Computed values

crystal	space group	case	method	remark	result	experiment
CNAS (Ca3Al3NbSi2O14)	-	Ti replacing Nb, in the growth that favours it most	r2SCAN with HSE06 band edges	further charges may be stable	defect formation energy at the valence band maximum (q = 0) 1.39 eV; defect formation energy at the valence band maximum (q = -1) 3.07 eV	-
zinc-blende GeSi	F-43m	Gd replacing Si	HSE06	4f levels left out	charge-state transition level (+1/0) referenced to the VBM 0.33 eV; charge-state transition level (+1/0) under the CBM 0.77 eV; charge-state transition level (0/−1) referenced to the VBM 0.40 eV; charge-state transition level (0/−1) under the CBM 0.69 eV	-
La2IrAu	P2_1/m	-	r²SCAN	-	absolute value of eQV_zz/h at the gold nucleus 315 MHz; highest nuclear quadrupole resonance frequency of gold 173 MHz	-
Zn4P6N12Te	I-43m	holes	HSE06 + SOC	-	S (900 K, doping 1e+18 cm⁻³) 814 μV/K; S (900 K, doping 1e+19 cm⁻³) 616 μV/K; S (900 K, doping 1e+20 cm⁻³) 417 μV/K; S (900 K, doping 1e+21 cm⁻³) 215 μV/K	-
FeCu4	R-3m	-	r2SCAN + SOC	-	magnetocrystalline anisotropy constant 0.27 MJ/m³; MAE 0.096 meV per magnetic atom	-
MnPd14Sn	P4/mmm	-	r2SCAN + SOC	-	orbital magnetic moment of manganese with spins along c 0.014 μB; orbital magnetic moment of manganese with spins along [110] 0.015 μB	-
YMn3Ni2	Amm2	-	r²SCAN	-	total magnetic moment per atom 0.00 μB per atom	-
K2TiO3	Cmcm	Al on Ti's site	r2SCAN with HSE06 band edges	-	charge-state transition level (+1/0) referenced to the VBM 1.05 eV	-
Sm2(CN2)3	C2/m	at 600 K	r²SCAN	-	phonon thermal conductivity (κph) 4.3 W/(m K); lattice thermal conductivity without isotope scattering 4.4 W/(m K); lattice thermal conductivity including grain-boundary scattering (100 nm grains) 3.5 W/(m K); lattice heat diffusivity 1.7 mm²/s	-
Si with an amorphous Sc0.9Sr0.1O1.45 overlayer	-	-	r²SCAN	a learned potential made the glass; this method failed its lab check	ρ (insulator) 3.745 g cm⁻³; relative permittivity of the insulating film at optical frequencies 4.057	-
Co5Ir	P-62m	193Ir Mössbauer spectroscopy	r²SCAN	-	Mössbauer quadrupole splitting of iridium -0.14 mm/s; principal component of the electric field gradient at the iridium site -0.91 ×10²¹ V/m²; iridium electric field gradient (EFG) asymmetry parameter 0.00	-
MnCo2Ru	P4/mmm	-	r2SCAN + SOC	-	magnetocrystalline anisotropy constant -0.63 MJ/m³; MAE -0.065 meV per magnetic atom	-
YCuO3	Pbcm	-	r2SCAN + SOC	The undoped crystal's own electrons and holes change the coefficient by 10 μV/K or more up to 10¹⁸ per cm³ at 900 K, and the second set's often at heavier doping and lower temperature too. Those values hang on the gap, and on giving electrons and holes the same relaxation time. r2SCAN usually makes a gap too narrow	Seebeck coefficient S of the undoped material at 600 K 186 μV/K	-
Cd5Te4Se	P3m1	electrons in the conduction band	HSE06 + SOC	-	highest power factor normalised by the relaxation time at room temperature 1.2 ×10¹⁰ W/(m K² s); highest power factor normalised by the relaxation time at 600 K 2.5 ×10¹⁰ W/(m K² s); highest power factor normalised by the relaxation time at 900 K 3.8 ×10¹⁰ W/(m K² s)	-
NbPd6Pt2	C2/m	-	r²SCAN	-	principal component of the electric field gradient at the platinum site -9.15 ×10²¹ V/m²; platinum electric field gradient (EFG) asymmetry parameter 0.32	-
Na8Ga2O7	P21/c	Mg on Ga's site, site 4e at 0.19 0.72 0.15, in the growth that favours it most	r2SCAN with HSE06 band edges	further charges may be stable	defect formation energy with EF halfway between the VBM and CBM 0.52 eV	-
baddeleyite-type NbON	-	S replacing N, in equilibrium with the phases into which the crystal would decompose	r2SCAN with HSE06 band edges	further charges may be stable	defect formation energy with EF halfway between the VBM and CBM 2.02 eV	-
SrLaIr2Ga2	P-3m1	193Ir Mössbauer spectrum	r²SCAN	-	Mössbauer quadrupole splitting of iridium 3.41 mm/s; principal component of the electric field gradient at the iridium site 22.1 ×10²¹ V/m²; iridium electric field gradient (EFG) asymmetry parameter 0.00	-
Ti2VGe	P4/mmm	-	r2SCAN + SOC	-	orbital magnetic moment of titanium with spins along c -0.009 μB	-
C11H9CuIN3O	P-1	-	r2SCAN + SOC	The undoped crystal's own electrons and holes change the coefficient by 10 μV/K or more up to 10¹⁹ per cm³ at 900 K, and the second set's often at heavier doping and lower temperature too. Those values, of which some even have their sign reversed, hang on the gap, and on giving electrons and holes the same relaxation time. r2SCAN usually makes a gap too narrow. HSE06 gives these bands a gap of 2.62 eV; The holes are so heavy that they may hop rather than move in bands, which the calculation assumes	intrinsic thermopower along the most conductive direction at 600 K -1167 μV/K; Seebeck coefficient S of the undoped material at 600 K along the axis of second-highest conductivity -1149 μV/K; intrinsic Seebeck coefficient along the least conductive principal axis at 600 K -1005 μV/K	-
NiRh9Pt2	P4/mmm	-	r2SCAN + SOC	-	orbital magnetic moment of nickel with spins along c 0.050 μB; orbital magnetic moment of platinum with spins along c -0.002 μB; orbital magnetic moment of nickel with spins along [110] 0.051 μB; orbital magnetic moment of platinum with spins along [110] -0.009 μB	-
Y5PtSb2	Pnma	-	r2SCAN+rVV10	-	principal component of the electric field gradient at the platinum site 20.2 ×10²¹ V/m²; platinum electric field gradient (EFG) asymmetry parameter 0.55	-
SbF3	Ama2	-	revTPSS	-	formation enthalpy -2.28 eV per atom	formation enthalpy = -915.5 kJ/mol (orthorhombic, 298 K)
SrAu4Ge3	P4/mmm	197Au Mössbauer spectroscopy	r²SCAN	-	Mössbauer quadrupole splitting of gold 1.05 mm/s; principal component of the electric field gradient at the gold site 9.66 ×10²¹ V/m²; gold electric field gradient (EFG) asymmetry parameter 0.41	-